Within HSE06, BaTeO4 (Pbcn) is found to have a calculated E$_{gap}$ of 4.27 eV.